Calculated properties

ZnSe (space group P3m1), on the lattice of ZnS by PBEsol => lowest optical phonon at the zone centre (negative if imaginary) 18.08 cm⁻¹